First-principles data

Compound, Symmetry, Case, Theory, Remark, Result
orthorhombic (Pca2_1) Hf₀.₅Zr₀.₅O₂(001) ferroelectric capacitor with Mo(110) electrodes at zero bias, -, "abrupt-interface single-domain slab with 8 cation planes, ordered cation arrangement, film lattice imposed in plane on bcc Mo, zero of polarization at cubic fluorite, 1/2 N inserted at the top interface per topmost cation, P toward the bottom electrode", RPBE on r²SCAN+rVV10 geometries, not checked against measurements, Ez in the film (+z along the out-of-plane polarization) 0.1 MV/cm
Ta(HBr)NBr* → TaNBr* + HBr* on the N-terminated ε-TaN(101̄1) surface, -, -, harmonic transition-state theory on RPBE//rev-vdW-DF2, -, "log10 of the forward rate coefficient in s⁻¹ at 200 °C 11.9; log10 of the forward rate coefficient in s⁻¹ at 300 °C 12.1; log10 of the forward rate coefficient in s⁻¹ at 400 °C 12.2; log10 of the site-normalized backward rate constant in s⁻¹ at unit coverages, 300 °C 9.5"
Pd2Si, P-62m, "averaged over orientations, single crystal with fully diffuse surfaces", r²SCAN+SOC + a Boltzmann size-effect model, not checked against measurements; its bulk resistivity comes from a calculation that missed its lab check; the phonons aren't converged, electrical resistivity as a 5 nm thin film at 295 K 41.9 micro-ohm cm; electrical resistivity as a 10 nm thin film at 295 K 32.6 micro-ohm cm; electrical resistivity as a 20 nm thin film at 295 K 27.7 micro-ohm cm; electrical resistivity as a 50 nm thin film at 295 K 24.8 micro-ohm cm
"indium zinc oxide (amorphous, 2 In per 1 Zn)", -, "O atom (bonded to 1 In and 2 Zn; 3.51 Å from the defect) at an O vacancy (charge 0; the missing O was bonded to 2 In and 2 Zn; nearest metals In at 1.7 Å, Zn at 2.2 Å, In at 2.4 Å, Zn at 2.6 Å and Zn at 3.3 Å)", DFT (r2SCAN), such values missed their lab check; a learned potential made the glass, C_Q(¹⁷O) 5.02 MHz; quadrupole asymmetry parameter η 0.49